DFT results

At the ωB97X-D3(BJ) level, gaseous OsBr⁻ (quintet, anion of: osmium monobromide) shows a zero-point energy of 0.011 eV and a harmonic wavenumber of 180 cm-1. According to r2SCAN+rVV10, a free-standing (101) film of 8 cation layers cut from polar orthorhombic (Pca21) Hf0.5Zr0.5O2 (polar axis c, Hf and Zr in alternate planes, with 1 × (O replaced by NH) on each face per 37 Å² cell) (remark: not checked against measurements) has a polar displacement in the film's middle as a share of the bulk's (along the bulk's direction) of 64 %, a polar displacement of the cations relative to the anions in the film's middle (in-plane magnitude) of 0.188 Å and a polar displacement of the cations relative to the anions in the film's middle (toward the positive face) of 0.074 Å. At the RPBE//rev-vdW-DF2 level, CH$_{3}$CHCH$_{2}$* dissociation to CH$_{2}$CHCH$_{2}$* + H* at the (211) surface of iridium shows an activation barrier from the adsorbed reactant of 0.24 eV and an energy of the transition state relative to the gas-phase reactant of -0.85 eV. At the DFT-r2SCAN level, the junction between the titanium-terminated (111) face of rock-salt TiN and the (111) face of face-centered cubic copper (stack order bottom → top, 9:13 coincidence-lattice match, strained by at most 0.8%, twist angle 14° between consecutive crystals' close-packed rows) (remark: an idealized interface) shows an interlayer spacing (between the lower TiN and the upper Cu) of 2.24 Å, a shortest N-Cu distance (between the lower TiN and the upper Cu) of 3.33 Å and a shortest Ti-Cu distance (between the lower TiN and the upper Cu) of 2.45 Å. At the r2SCAN + T-matrix level, As on O's site in β-Ga2O3 (C2/m) (threefold (two tetrahedral Ga neighbors) O site, charge +1) (remark: not checked against measurements; the defect's scattering is probably a little low; a weak resonance can come from the cell's size) shows a resonant phonon-scattering frequency of 2.0 THz. According to PBEsol at r2SCAN's lattice, C on Si's site next to N on O's site in alpha-quartz SiO2 (P3221) (charge -1, C1 symmetry) (remark: the structure may be metastable in r2SCAN) has a bond length C-N (at the defect) of 1.328 Å. At the rev-vdW-DF2 level, Si$_{2}$H$_{6}$ on Ni-terminated delta-Ni$_{2}$Si(100) (axes b < a < c) shows a shortest bond from adsorbate Si to surface Ni of 2.29 Å, a shortest bond from adsorbate H to surface Ni of 1.56 Å, a longest Si-H bond length within the adsorbate of 1.77 Å and a Si-Si bond length within the adsorbate of 2.37 Å. According to r2SCAN+rVV10, the reaction H2O(g) → OH* + H* (dissociative adsorption) at the two atoms of one dimer (bare Ge and bare Ge) on otherwise H-covered Ge(001)-2×1 (2.56 nm² cell) (remark: this method missed its lab check on barriers) has an activation barrier (from the adsorbed state) of 0.67 eV, a transition-state energy (relative to the separated reactants) of 0.07 eV and a reverse barrier of 1.49 eV. According to DFT-r2SCAN, an In atom (neighbours O at 2.07, 2.16, 2.18, 2.23 and 2.27 Å; nearest metal In at 3.19 Å; 2.17 Å from the defect) at an O vacancy (charge +1; the missing O was bonded to 4 In; nearest metals In at 2.2 Å, In at 2.2 Å, In at 2.3 Å, In at 2.7 Å and In at 3.8 Å) in amorphous InGaZnO_x (In/Ga/Zn molar ratio 4/1/1) (remark: a learned potential made the glass; it may ionize in a larger cell; this form is never the stable one in HSE06) has a net s spin on the atom (in its PAW sphere) of 0.025 electrons, a net p spin on the atom (in its PAW sphere) of 0.014 electrons and a net d spin on the atom (in its PAW sphere) of 0.003 electrons. At the HSE06 on r2SCAN geometries level, an H atom (neighbours Zn at 1.62 Å (which has 3 O), Zn at 1.76 Å (4 O); nearest O at 2.54 and 2.58 Å) at an O vacancy holding two H (charge 0; as two H on metals; the missing O was bonded to 2 In and 2 Zn; nearest metals In at 1.9 Å, In at 2.2 Å, Zn at 2.3 Å, Zn at 2.3 Å and Ga at 3.4 Å) in low-density amorphous InGaZnO$_{4}$ (5.24 g/cm³) (remark: such values missed their lab check, which had only other elements; a learned potential made the glass) shows a quadrupole coupling C_Q of ²H of 0.051 MHz and a field-gradient asymmetry η of 0.65. At the r2SCAN+rVV10//rev-vdW-DF2 level, adsorbed AlH$_{2}$Cl on Al/Ni-terminated NiAl(110) (remark: the same calculation in rev-vdW-DF2 missed its lab check) shows an adsorption energy (negative if bound) of -2.38 eV and a formation energy (against Al(s), HCl(g) and H2(g)) of -2.48 eV. At the ωB97M-V//ωB97X-D3(BJ) level, the gas-phase dissociative ionization e⁻ + acnac → CH3NCCHC(O)CH3 + CH3⁺ + 2 e⁻ (parent molecule: the neutral radical of the 4-methylamino-3-penten-2-onato ligand) (remark: not checked against measurements) shows a thermochemical threshold energy at 0 K of 11.35 eV.